DFT results

zinc-blende gallium monophosphide, Si-on-Ga substitution, 25% Si doping by GGA-PBEsol (remark: doubtful) -> M_tot per cell 0.139 Bohr magnetons, largest on-site spin moment 0.013 Bohr magnetons
Cu2Sb-type manganese aluminum germanide(001) (space group P4/nmm), film thickness 11.7 Å by GGA-PBE -> DOS within ~0.2 eV of EF 0.457 states/eV per atom, spin polarisation in the vicinity of the Fermi level 17.80 %, largest on-site spin moment 2.078 Bohr magnetons
AlBNSb (space group P3m1), neutral vacancy on the B sublattice, 36-atom supercell by LDA -> DOS within ~0.4 eV of EF 0.104 states/eV per atom
ilmenite-type sodium metaniobate by GGA-PBE -> theoretical band gap 4.09 eV; vs measured: NaNbO3 (orthorhombic perovskite, Pbcm): band gap = 3.45 eV
CaCO(100) (space group I4mm), film thickness 9.0 Å by GGA-PBEsol -> DOS within ~0.2 eV of EF 0.543 states/eV per atom
Ru2PtAg (space group P3m1), Au substituting for Ru (site 5 of 6), 16.7% Au by r²SCAN -> DOS within ~0.4 eV of EF 0.668 states/eV per atom
GeSi2N4(010) (space group P2_1/m), film thickness 4.4 Å by HSE06@PBE -> theoretical minimum direct band gap 2.024 eV
Al3P2As(100) (space group Pmn2_1), film thickness 3.9 Å by HSE06@PBE -> theoretical minimum direct band gap 3.132 eV
ordered W0.5Mo0.5Te2 (space group C2/m), 2D sheet, 2 monolayers by PBE0@PBE -> theoretical band gap 2.05 eV
krutaite (copper diselenide) by LDA -> DOS within ~0.4 eV of EF 0.557 states/eV per atom
SnSi2CGe2 (space group I-4m2), (100) surface, 5.5 Å film by r²SCAN -> work function φ 5.01 eV
InGaAs2 (space group P3m1) by PET-OMAD-S+D3(BJ) (machine-learned potential) (remark: doubtful: the cell and its end members may not have kept one structure) -> ΔE_mix vs. P63mc InAs and P63mc GaAs 27.22 meV/atom
CrFeB4 (space group P-6m2) by GGA-PBEsol -> cell length a 2.773 Å, c-axis lattice parameter 6.925 Å
lead metagermanate (space group R3c), neutral vacancy on the Pb sublattice, 30-atom simulation cell, with respect to the elemental phases by LDA (remark: doubtful: it includes the strain energy of another functional's geometry) -> E_f 4.97 eV
CdI2-type magnesium diiodide, 2D sheet, 3 monolayers by LDA (VWN) -> theoretical band gap 3.46 eV
cubic MnZrF6 (space group Fm-3m), neutral Mn vacancy, 32-atom cell by r²SCAN -> average outward movement of the atoms coordinating the defect site 0.102 Å, maximum displacement of a host atom from its unrelaxed position 0.123 Å